Calculated properties

Calculations on the In vacancy (V<sub>In</sub>) in c-In<sub>2</sub>O<sub>3</sub> (charge -2, spin 1/2, on the In site with 6 O at a mean 2.19 Å, about C1 symmetry, nucleus: In with 6 O at 2.11 to 2.24 Å, 2.23 Å from the atom with the most spin) with r2SCAN on HSE06 geometries (remark: this charge is never the stable one) yield a NQCC of ¹¹⁵In of 142 MHz and a ∫(ρ↑ − ρ↓) dV over the atom's Voronoi cell of -0.006 electrons.
With HSE06, we obtain for Ga on Zn's site next to a vacancy of In in InGaZnO4 (space group P2/m) (Ga and Zn ordered in rows, charge -1, spin 1/2, on the In site with 6 O at a mean 2.19 Å, about Cs symmetry, nucleus: In with 6 O at 2.10 to 2.27 Å, 2.22 Å from the atom with the most spin, mean of 2 alike) a NQCC of ¹¹⁵In of 154 MHz, a η<sub>Q</sub> of 0.54, a ∫(ρ↑ − ρ↓) dV over the atom's Voronoi cell of -0.005 electrons, a l = 0 projected spin population in the atom's PAW sphere of -0.003 electrons and a p-projected spin magnetization within the atom's PAW sphere of -0.005 electrons.
Calculations on an In-for-Si substitution (In<sub>Si</sub>) in 4H-SiC (4H polytype, charge 0, spin 1/2, on the hexagonal site of Si, about C1 symmetry, nucleus: In with 4 C at 2.10 to 2.18 Å, part of the defect, 2.18 Å from the atom with the most spin) with PBEsol on HSE06 geometries yield a NQCC of ¹¹⁵In of 225 MHz and a ∫(ρ↑ − ρ↓) dV over the atom's Voronoi cell of 0.036 electrons.